{"compound": "the gas-phase dissociative ionization e⁻ + WSCl → WCl⁺ + S + 2 e⁻", "method": "PBE0-D3(BJ)//ωB97X-D3(BJ)", "remark": "not checked against measurements", "thermodynamic threshold (T = 0 K) [eV]": 13.45}
{"compound": "electron-attachment-induced cleavage of vapor-phase SeO2(OH)2 into neutral SeO(OH)2 and the atomic oxygen anion", "method": "r2SCAN-D4//ωB97X-D3(BJ)", "remark": "not checked against measurements", "thermodynamic threshold (T = 0 K) [eV]": 1.11}
{"compound": "electron-attachment-induced cleavage of vapor-phase GeH4 into neutral GeH3 and the atomic hydrogen anion", "method": "ωB97M-V//ωB97X-D3(BJ)", "remark": "not checked against measurements", "thermodynamic threshold (T = 0 K) [eV]": 2.79}
{"compound": "gas-phase electron-impact dissociative ionization e + GeCl2(NH2)2 → GeCl(NH2)2⁺ + Cl + 2e", "method": "ωB97M-V//ωB97X-D3(BJ)", "remark": "not checked against measurements", "thermodynamic threshold (T = 0 K) [eV]": 10.93}
{"compound": "the gas-phase dissociative ionization e⁻ + TiCl(NH2)3 → TiCl(NH2)2 + NH2⁺ + 2 e⁻", "method": "B2GP-PLYP-D3(BJ)//ωB97X-D3(BJ)", "remark": "not checked against measurements", "thermodynamic threshold (T = 0 K) [eV]": 14.74}
{"compound": "EI fragmentation Ge(SiCl3)Cl3 + e⁻ → [SiCl3]⁺ + GeCl3 + 2e⁻ (gas phase)", "method": "PBE0-D3(BJ)//ωB97X-D3(BJ)", "remark": "not checked against measurements", "thermodynamic threshold (T = 0 K) [eV]": 10.78}
{"compound": "gas-phase electron-impact dissociative ionization e + N2H → NH⁺ + N + 2e", "system": "parent molecule: diazenyl radical", "method": "PBE0-D3(BJ)//ωB97X-D3(BJ)", "remark": "not checked against measurements; a ground state's spin is unsure; the neutral has a lower form", "thermodynamic threshold (T = 0 K) [eV]": 19.74}
{"compound": "gas-phase dissociative ionization e⁻ + Se(NH2)(OiPr) → Se(NH2)⁺ + OiPr + 2 e⁻", "method": "ωB97M-V//ωB97X-D3(BJ)", "remark": "not checked against measurements; spin-contaminated", "thermodynamic threshold (T = 0 K) [eV]": 10.79}
{"compound": "gas-phase negative ion formation via e⁻ + RuClBr → RuBr⁻ + Cl", "method": "ωB97M-V//ωB97X-D3(BJ)", "remark": "not checked against measurements", "thermodynamic threshold (T = 0 K) [eV]": 2.45}
{"compound": "gas-phase negative-ion formation process TaF + e⁻ → F + Ta⁻", "method": "B2GP-PLYP-D3(BJ)//ωB97X-D3(BJ)", "remark": "not checked against measurements; includes a large, rough spin-orbit shift; spin-contaminated; an atom's spin-orbit lowering may be too small", "thermodynamic threshold (T = 0 K) [eV]": 6.08}
{"compound": "the gas-phase dissociative electron attachment e⁻ + AlCl(NMe3) → Al(NMe3) + Cl⁻", "method": "ωB97M-V//ωB97X-D3(BJ)", "remark": "not checked against measurements", "thermodynamic threshold (T = 0 K) [eV]": 1.74}
{"compound": "gas-phase ion-pair formation e⁻ + Cu(acac)(CO) → Cu(CO)⁺ + acac⁻ + e⁻", "system": "acac: acetylacetonato", "method": "r2SCAN-D4//ωB97X-D3(BJ)", "remark": "not checked against measurements", "thermodynamic threshold (T = 0 K) [eV]": 8.96}